Calculated properties

When an In atom (bonded to 5 O; 3.97 Å from the defect) at interstitial H (charge -1; as H on metal; nearest metals Zn at 1.6 Å, Zn at 1.7 Å, Ga at 2.7 Å, Zn at 3.1 Å and In at 3.1 Å) in low-density a-InGaZnO4 (ρ = 5.24 g/cm³) is calculated with r2SCAN (remark: not checked against measurements; a learned potential made the glass; usually not the lowest form at this charge; without the cell's charged background, about 0.2 eV higher per unit of positive charge; with the core hole its sign may differ), the initial-state In 1s binding-energy shift (relative to its element's mean in the defect-free film) is 0.00 eV and the initial-state In 1s binding-energy shift (relative to the same atom without the defect) is -0.03 eV.